DFT results

interstitial O near the interface of Al2O3 on cation-terminated In0.5Ga0.5As(001) (0.7 Å into the In0.5Ga0.5As from interface 2, the lower cation-terminated (001) face of In0.5Ga0.5As against Al2O3, bonded to 1 As + 1 In at charge +2, bonded to 1 Al + 1 Ga + 1 In at charge -2) was studied in HSE06 hybrid DFT (remark: one site in one model; this method missed its lab check), where its isotropic hyperfine coupling constant A_iso of the 75As nucleus with the most spin density, charge state +1 equals 48.4 MHz. Within HSE06 hybrid DFT, a missing indium atom near the interface of In0.5Ga0.5As coherently grown on InP(001) (8.1-Å depth into In0.5Ga0.5As relative to interface 1, bonded to 4 As atoms) (remark: one site in one model; this method missed its lab check) is found to have an isotropic hyperfine coupling constant A_iso of the 75As nucleus with the most spin density, charge state -2 of 313.7 MHz.